Mn2NiSi (manganese nickel silicide) (F-43m) by r2SCAN meta-GGA → density of states at the Fermi level 0.61 per eV per atom
Cs3Ce3PuSe8 (R-3m) by r2SCAN+rVV10 → density of states at the Fermi level 1.09 per eV per atom
intermetallic Ti5Pd6Al (Immm) by r2SCAN meta-GGA → density of states at the Fermi level 0.78 per eV per atom
intermetallic Rh2VAl (I4/mmm) by r2SCAN meta-GGA → density of states at the Fermi level 0.45 per eV per atom
Heusler Ni2TiGa by r2SCAN meta-GGA → density of states at the Fermi level 0.84 per eV per atom
BaZn4Sn12 (Im-3) by r2SCAN meta-GGA → density of states at the Fermi level 0.41 per eV per atom
intermetallic HoPdSn (P-62m) by r2SCAN meta-GGA → density of states at the Fermi level 0.32 per eV per atom
Y2Fe3Ge5 (yttrium iron germanide) (Ibam) by r2SCAN meta-GGA → density of states at the Fermi level 0.40 per eV per atom
intermetallic Mo2Rh5Ir (Amm2) by r2SCAN meta-GGA → density of states at the Fermi level 0.78 per eV per atom
intermetallic Sc4In (I4/mmm) by r2SCAN meta-GGA → density of states at the Fermi level 0.56 per eV per atom
Eu2BiS4 (europium bismuth sulfide) (Pnma) by r2SCAN meta-GGA → density of states at the Fermi level 1.13 per eV per atom
Y3ZnAl3Ge2 (yttrium zinc aluminum germanide) (P-62m) by r2SCAN meta-GGA → density of states at the Fermi level 0.34 per eV per atom
intermetallic Zr2MnPd9 (P4/mmm) by r2SCAN meta-GGA → density of states at the Fermi level 0.27 per eV per atom
Y5Al2Sb (I4/mcm) by r2SCAN meta-GGA → density of states at the Fermi level 0.90 per eV per atom
intermetallic Pd5Pt6In (Immm) by r2SCAN meta-GGA → density of states at the Fermi level 1.34 per eV per atom
Hf6PdTe2 (hafnium palladium telluride) (P-62m) by r2SCAN meta-GGA → density of states at the Fermi level 0.47 per eV per atom